{"compound": "TaTi3C4", "space_group": "Cmmm, no. 65", "method": "r²SCAN", "calculated band-gap energy [eV]": 0.00}
{"compound": "Ga2TeSe2", "space_group": "I4_1md, no. 109", "method": "DD-RSH-CAM with spin-orbit coupling", "calculated band-gap energy [eV]": 2.88}
{"compound": "baddeleyite-type TaON", "system": "temperature: 300, mass of: Ta, mass: 92.9", "method": "Boltzmann equation in the hybrid HSE06, with Ta's mass set to 92.9", "⟨κl⟩ (300 K, BTE, HSE06, one element assigned a different mass) [W/(m K)]": 25.94, "maximum directional κ_lat at T = 300 K from the phonon BTE with HSE06 force constants and an artificial mass for one element [W/(m K)]": 26.95, "smallest principal value of the HSE06 BTE lattice thermal conductivity tensor at 300 K with the mass of one element artificially altered [W/(m K)]": 24.64, "κL,max/κL,min at 300 K (HSE06 phonon BTE, mass of one element altered)": 1.09, "isotopically pure κ_lat at 300 K (orientational average, phonon BTE, HSE06, mass substitution on one element) [W/(m K)]": 25.96, "average phonon linewidth-to-frequency ratio at 300 K from the HSE06 Boltzmann transport equation with the mass of one element altered [%]": 0.87}
{"compound": "Ag2Li3", "space_group": "P4/mmm, no. 123", "method": "r²SCAN+rVV10", "ωp (E ∥ a) [eV]": 6.38, "intraband plasma frequency for b-axis polarisation [eV]": 6.38, "plasma frequency along the c axis [eV]": 6.47, "maximum plasma frequency over all directions [eV]": 6.47}
{"compound": "MgPb3", "space_group": "P-6m2", "method": "r²SCAN", "mass density [g/cm³]": 9.29, "decomposition energy (negative if stable) [meV atom⁻¹]": 59, "cohesive energy per atom [eV atom⁻¹]": 2.55, "Fermi-level density of states [per eV per atom]": 0.49}
{"compound": "AlZn3Tb4", "space_group": "Pmmm, no. 47", "method": "r²SCAN", "bulk modulus B [GPa]": 65}
{"compound": "Zn2AsI", "space_group": "I-42d, no. 122", "method": "r²SCAN", "ΔHf [eV atom⁻¹]": -0.41}
{"compound": "Cr2TeO6", "space_group": "P42/mnm", "method": "HSE06", "HSE06 maximum zone-center phonon frequency without the non-analytical term correction [cm^-1]": 811, "maximum IR mode intensity calculated with HSE06 [km/mol per formula unit]": 2552, "HSE06 total integrated infrared absorption intensity per unit volume [km/mol per Å³]": 80.10, "fraction of the total IR intensity in the strongest line (HSE06) [%]": 34}
{"compound": "Mo2FeAgO8", "space_group": "P2/c, no. 13", "method": "r²SCAN+U", "largest atomic magnetic moment [Bohr magnetons]": 3.92, "saturation magnetisation μ_0M_s [T]": 0.00, "FM stabilisation energy against the most favourable competing order [meV per magnetic atom]": -3}
{"compound": "Co4Sc4Ge7", "space_group": "I4/mmm, no. 139", "method": "r²SCAN", "ΔHf [eV atom⁻¹]": -0.56}
{"compound": "Mg3Nb2O8", "space_group": "Cmce", "method": "r²SCAN", "remark": "without LO-TO splitting", "highest phonon wavenumber at q = 0 (without LO–TO splitting) [cm^-1]": 872}
{"compound": "G-phase Ta6Fe16Si7", "space_group": "Fm-3m", "method": "Meep, on r²SCAN", "WGP extinction ratio at 365 nm [dB]": 31.4, "optical transmission through the wire-grid polarizer (WGP) at 365 nm [%]": 66}